Calculated properties

| formula | space group | case | functional | remark | theoretical E_g with the two halves rigidly pulled apart by 0.15 Å [eV] | theoretical E_g with the two halves rigidly pulled apart by 0.3 Å [eV] | theoretical E_g with the two halves rigidly pulled apart by 0.45 Å [eV] | theoretical E_g with the two halves rigidly pulled apart by 0.6 Å [eV] | theoretical E_g with the two halves rigidly pulled apart by 0.8 Å [eV] | theoretical E_g with the two halves rigidly pulled apart by 1.05 Å [eV] |
|---|---|---|---|---|---|---|---|---|---|---|
| Si | Fd-3m | cleavage on the (311) plane, cut between atomic planes 0.41 Å apart | r²SCAN | on a k-mesh that may miss the band edges | 0.81 | 0.73 | 0.61 | 0.46 | 0.25 | 0.00 |